First-principles data

compound; symmetry; method; remark; energy of mixing from Sc2ZrPt3 and Sc2ZrPd3 in the Immm structure [meV/atom]
Sc2ZrPd2Pt; Immm; LDA; doubtful: it includes the strain energy of another functional's geometry; 10.63